Computed values

At the r2SCAN level, ScNi9Sb2 (space group P4/mmm) shows a Sc-site V_zz of 1.06 ×10²¹ V/m², a Sc-site field-gradient asymmetry parameter of 0.00, a magnitude of the Sc quadrupole coupling constant of 5.66 MHz, a highest ν_NQR(Sc) of 1.21 MHz, a Sb-site V_zz of 1.42 ×10²¹ V/m² and a Sb-site field-gradient asymmetry parameter of 0.00.
At the r2SCAN level, rhombohedral V7Al (space group R-3m, #166) shows an Al-site V_zz of 0.78 ×10²¹ V/m², an Al-site field-gradient asymmetry parameter of 0.00, a magnitude of the Al quadrupole coupling constant of 2.78 MHz and a highest ν_NQR(Al) of 0.833 MHz.
At the r2SCAN level, KMgCl2F (space group P4/mmm) shows a F-site V_zz of 6.57 ×10²¹ V/m² and a F-site field-gradient asymmetry parameter of 0.00.
According to r2SCAN, RbAgTc2O8 (space group C2/m) has a Tc-site V_zz of -2.82 ×10²¹ V/m², a Tc-site field-gradient asymmetry parameter of 0.58, a magnitude of the Tc quadrupole coupling constant of 8.81 MHz and a highest ν_NQR(Tc) of 1.43 MHz.
At the r2SCAN level, tetragonal ScNiPt2 (space group P4/mmm, #123) shows a Sc-site V_zz of -1.19 ×10²¹ V/m², a Sc-site field-gradient asymmetry parameter of 0.00, a magnitude of the Sc quadrupole coupling constant of 6.35 MHz, a highest ν_NQR(Sc) of 1.36 MHz, a Ni-site V_zz of 1.89 ×10²¹ V/m² and a Ni-site field-gradient asymmetry parameter of 0.00.
According to r2SCAN+U, monoclinic NaVF4 (space group P2_1/c, #14) has a Na-site V_zz of -0.69 ×10²¹ V/m², a Na-site field-gradient asymmetry parameter of 0.87, a magnitude of the Na quadrupole coupling constant of 1.74 MHz, a highest ν_NQR(Na) of 0.971 MHz, a V-site V_zz of -9.05 ×10²¹ V/m² and a V-site field-gradient asymmetry parameter of 0.05.
At the r2SCAN level, tetragonal SrPd2InSi (space group P4/nmm, #129) shows a Sr-site V_zz of 2.83 ×10²¹ V/m², a Sr-site field-gradient asymmetry parameter of 0.00, a magnitude of the Sr quadrupole coupling constant of 20.9 MHz, a highest ν_NQR(Sr) of 3.48 MHz, an In-site V_zz of -6.00 ×10²¹ V/m² and an In-site field-gradient asymmetry parameter of 0.00.
According to r2SCAN, tetragonal Ni2IrZnB (space group P4/mmm, #123) has a Ni-site V_zz of 3.37 ×10²¹ V/m², a Ni-site field-gradient asymmetry parameter of 0.71, a magnitude of the Ni quadrupole coupling constant of 13.2 MHz, a highest ν_NQR(Ni) of 7.14 MHz, a Zn-site V_zz of 4.14 ×10²¹ V/m² and a Zn-site field-gradient asymmetry parameter of 0.00.
At the r2SCAN level, monoclinic Ni8PtB2 (space group C2/m, #12) shows a B-site V_zz of -0.27 ×10²¹ V/m², a B-site field-gradient asymmetry parameter of 0.75, a magnitude of the B quadrupole coupling constant of 0.269 MHz and a highest ν_NQR(B) of 0.147 MHz.
According to r2SCAN+U, trigonal Ag2CrO2 (space group P-3m1, #164) has an O-site V_zz of 2.37 ×10²¹ V/m², an O-site field-gradient asymmetry parameter of 0.00, a magnitude of the O quadrupole coupling constant of 1.47 MHz and a highest ν_NQR(O) of 0.440 MHz.
According to r2SCAN, Sc4Mg5Ag2 (space group P2/m) has an Ag-site V_zz of 8.14 ×10²¹ V/m² and an Ag-site field-gradient asymmetry parameter of 0.74.
According to r2SCAN, tetragonal MgZr2Ga (space group P4/mmm, #123) has a Mg-site V_zz of -1.36 ×10²¹ V/m², a Mg-site field-gradient asymmetry parameter of 0.00, a magnitude of the Mg quadrupole coupling constant of 6.56 MHz, a highest ν_NQR(Mg) of 1.97 MHz, a Zr-site V_zz of 3.83 ×10²¹ V/m² and a Zr-site field-gradient asymmetry parameter of 0.36.